Co<sub>8</sub>N (Fm-3m, cubic), (111) facet, 8.2 Å thick by PBEsol → density of states within about 0.2 eV of the Fermi level 1.029 states/eV per atom, spin polarisation near the Fermi level -45.47 %, largest spin moment on one atom 1.988 μB
LaYAgCu (F-43m, cubic), (110) facet, 7.6 Å thick by HSE06 → density of states within about 0.2 eV of the Fermi level 0.803 states/eV per atom
Sc<sub>4</sub>FeTe (C2/c, monoclinic), (010) facet, 12.1 Å thick by HSE06 → density of states within about 0.2 eV of the Fermi level 0.715 states/eV per atom
Ce<sub>2</sub>Ni<sub>2</sub>Sn (Immm, orthorhombic) by r²SCAN → density of states within about 0.2 eV of the Fermi level 1.448 states/eV per atom, spin polarisation near the Fermi level 63.35 %, largest spin moment on one atom 0.721 μB
Sb<sub>2</sub>CrS<sub>6</sub> (C2/m, monoclinic), isolated sheet, 2 ML by r²SCAN → density of states within about 0.2 eV of the Fermi level 0.340 states/eV per atom, spin polarisation near the Fermi level -26.36 %, largest spin moment on one atom 2.751 μB
Ti2IrGe2 (C2/m), (001) surface, 8.4 Å film by TM → density of states within about 0.2 eV of the Fermi level 0.614 states/eV per atom
La<sub>6</sub>NiSn<sub>2</sub> (Fm-3m, cubic), (111) facet, 11.7 Å thick by r²SCAN → density of states within about 0.2 eV of the Fermi level 1.288 states/eV per atom
ScZnIn<sub>2</sub>, thin (001)-oriented layer, ~7 Å slab cut parallel to {0001} of the hexagonal parent structure, with Hg occupying the outermost In sites by PBEsol → density of states within about 0.2 eV of the Fermi level 0.573 states/eV per atom
Sr2PdGe2 (C2/m), (010) surface, 8.8 Å film by HSE06 → density of states within about 0.2 eV of the Fermi level 0.353 states/eV per atom
Ni<sub>3</sub>Ge, thin (100)-oriented layer, roughly 9 angstroms thick by HSE06 → density of states within about 0.2 eV of the Fermi level 0.383 states/eV per atom
ScNiC<sub>2</sub>, thin (100)-oriented layer, around 8 angstroms thick, outermost nickel swapped out for iron by HSE06 → density of states within about 0.2 eV of the Fermi level 0.280 states/eV per atom, spin polarisation near the Fermi level -39.41 %, largest spin moment on one atom 2.891 μB
MgRhSi<sub>2</sub> (Cmcm, orthorhombic) by HSE12s → density of states within about 0.2 eV of the Fermi level 0.241 states/eV per atom